GaAl7N8 (Cm) / r²SCAN shifted to the HSE06 gap / static index of refraction (electronic only): 2.02 / ion-clamped dielectric constant: 4.08 / refractive index at 589 nm: 2.06 / long-wavelength Δn: 0.034 / birefringence at 589 nm: 0.038 / constringence: 42
K4U3Si4O17 (C2/m) / r²SCAN+U shifted to the HSE06 gap / static index of refraction (electronic only): 1.70 / ion-clamped dielectric constant: 2.90 / refractive index at 589 nm: 1.74 / long-wavelength Δn: 0.131 / birefringence at 589 nm: 0.183 / direct optical absorption onset E_onset at 1 μm⁻¹: 2.87 eV
K2SrCeSe4 (P2/m) / r²SCAN+rVV10 shifted to the HSE06 gap / static index of refraction (electronic only): 2.28 / ion-clamped dielectric constant: 5.18 / refractive index at 589 nm: 2.68 / long-wavelength Δn: 0.218 / birefringence at 589 nm: 0.502 / direct optical absorption onset E_onset at 1 μm⁻¹: 2.09 eV
Li2Ba2UO6 (R-3m) / r²SCAN shifted to the HSE06 gap + spin-orbit coupling / static index of refraction (electronic only): 1.90 / ion-clamped dielectric constant: 3.63 / refractive index at 589 nm: 1.94 / long-wavelength Δn: 0.072 / birefringence at 589 nm: 0.077 / constringence: 37
RbGaHfSe3 (P21/m) / r²SCAN+rVV10 shifted to the HSE06 gap / static index of refraction (electronic only): 2.89 / ion-clamped dielectric constant: 8.36 / refractive index at 589 nm: 3.91 / long-wavelength Δn: 0.663 / birefringence at 589 nm: 1.933 / direct optical absorption onset E_onset at 1 μm⁻¹: 0.90 eV
B4H10 (tetraborane(10)) (P2_1/c) / r²SCAN+rVV10 shifted to the HSE06 gap / static index of refraction (electronic only): 1.63 / ion-clamped dielectric constant: 2.64 / refractive index at 589 nm: 1.64 / long-wavelength Δn: 0.051 / birefringence at 589 nm: 0.054 / constringence: 51
K3PbCd2F9 (P-3m1) / r²SCAN shifted to the HSE06 gap / static index of refraction (electronic only): 1.53 / ion-clamped dielectric constant: 2.33 / refractive index at 589 nm: 1.55 / long-wavelength Δn: 0.016 / birefringence at 589 nm: 0.015 / constringence: 38
Ca2PdF6 (Cmce) / r²SCAN shifted to the HSE06 gap / static index of refraction (electronic only): 1.57 / ion-clamped dielectric constant: 2.46 / refractive index at 589 nm: 1.58 / long-wavelength Δn: 0.053 / birefringence at 589 nm: 0.058 / constringence: 59
Fr2PbCl4 (I4/mmm) / r²SCAN shifted to the HSE06 gap + spin-orbit coupling / static index of refraction (electronic only): 1.84 / ion-clamped dielectric constant: 3.39 / refractive index at 589 nm: 1.97 / long-wavelength Δn: 0.057 / birefringence at 589 nm: 0.152 / direct optical absorption onset E_onset at 1 μm⁻¹: 2.38 eV
Na3Mg2PaTe6 (C2/m) / r²SCAN+rVV10 shifted to the HSE06 gap / static index of refraction (electronic only): 2.61 / ion-clamped dielectric constant: 6.83 / refractive index at 589 nm: 3.01 / long-wavelength Δn: 0.173 / birefringence at 589 nm: 0.343 / direct optical absorption onset E_onset at 1 μm⁻¹: 2.35 eV
C12H24S4 (P2_1) / r²SCAN+rVV10 shifted to the HSE06 gap / static index of refraction (electronic only): 1.71 / ion-clamped dielectric constant: 2.91 / refractive index at 589 nm: 1.73 / long-wavelength Δn: 0.054 / birefringence at 589 nm: 0.057 / constringence: 47
C12H14Cl4N2Pt (P-1) / r²SCAN+rVV10 shifted to the HSE06 gap / static index of refraction (electronic only): 1.84 / ion-clamped dielectric constant: 3.39 / refractive index at 589 nm: 1.89 / long-wavelength Δn: 0.336 / birefringence at 589 nm: 0.366 / constringence: 25
Li2PbTiO4 (Pmn2_1) / r²SCAN shifted to the HSE06 gap + spin-orbit coupling / static index of refraction (electronic only): 2.09 / ion-clamped dielectric constant: 4.36 / refractive index at 589 nm: 2.16 / long-wavelength Δn: 0.037 / birefringence at 589 nm: 0.041 / constringence: 20
CsRb2VO4 (Pmn2_1) / r²SCAN shifted to the HSE06 gap / static index of refraction (electronic only): 1.70 / ion-clamped dielectric constant: 2.90 / refractive index at 589 nm: 1.74 / long-wavelength Δn: 0.005 / birefringence at 589 nm: 0.006 / constringence: 31
SmDyNBrCl2 (C2/m) / r²SCAN+rVV10 shifted to the HSE06 gap / static index of refraction (electronic only): 2.05 / ion-clamped dielectric constant: 4.19 / refractive index at 589 nm: 2.11 / long-wavelength Δn: 0.069 / birefringence at 589 nm: 0.081 / constringence: 25
FeUI6 (C2/m) / r²SCAN+U+rVV10 shifted to the HSE06 gap / static index of refraction (electronic only): 2.11 / ion-clamped dielectric constant: 4.47 / refractive index at 589 nm: 2.21 / long-wavelength Δn: 0.123 / birefringence at 589 nm: 0.159 / direct optical absorption onset E_onset at 1 μm⁻¹: 2.66 eV
C12H12Ho2N2O16 (P-1) / r²SCAN+rVV10 shifted to the HSE06 gap / static index of refraction (electronic only): 1.67 / ion-clamped dielectric constant: 2.78 / refractive index at 589 nm: 1.69 / long-wavelength Δn: 0.141 / birefringence at 589 nm: 0.150 / constringence: 47
C3H10CdNO7P (Cc) / r²SCAN+rVV10 shifted to the HSE06 gap / static index of refraction (electronic only): 1.63 / ion-clamped dielectric constant: 2.64 / refractive index at 589 nm: 1.64 / long-wavelength Δn: 0.037 / birefringence at 589 nm: 0.040 / constringence: 65
RbTaBr6 (F-43m) / r²SCAN+rVV10 shifted to the HSE06 gap / static index of refraction (electronic only): 2.03 / ion-clamped dielectric constant: 4.14 / refractive index at 589 nm: 2.20 / constringence: 6.7 / direct optical absorption onset E_onset at 1 μm⁻¹: 2.90 eV / calculated optical absorption onset relative to Eg: 0.13 eV
Na2ScInBr6 (R3) / r²SCAN+rVV10 shifted to the HSE06 gap / static index of refraction (electronic only): 1.94 / ion-clamped dielectric constant: 3.77 / refractive index at 589 nm: 2.03 / long-wavelength Δn: 0.000 / birefringence at 589 nm: 0.007 / constringence: 12
Bi(SeO3)Cl (Pnma) / r²SCAN shifted to the HSE06 gap / static index of refraction (electronic only): 2.05 / ion-clamped dielectric constant: 4.19 / refractive index at 589 nm: 2.11 / long-wavelength Δn: 0.100 / birefringence at 589 nm: 0.114 / constringence: 25
CaBi2ZrO6 (R3) / r²SCAN shifted to the HSE06 gap / static index of refraction (electronic only): 2.22 / ion-clamped dielectric constant: 4.93 / refractive index at 589 nm: 2.30 / long-wavelength Δn: 0.049 / birefringence at 589 nm: 0.060 / constringence: 21
CsBi4F13 (I-4) / r²SCAN shifted to the HSE06 gap + spin-orbit coupling / static index of refraction (electronic only): 1.76 / ion-clamped dielectric constant: 3.10 / refractive index at 589 nm: 1.79 / long-wavelength Δn: 0.003 / birefringence at 589 nm: 0.002 / constringence: 38
hydrogen bromide phase III / r²SCAN+rVV10 shifted to the HSE06 gap / static index of refraction (electronic only): 1.71 / ion-clamped dielectric constant: 2.93 / refractive index at 589 nm: 1.74 / long-wavelength Δn: 0.204 / birefringence at 589 nm: 0.220 / constringence: 37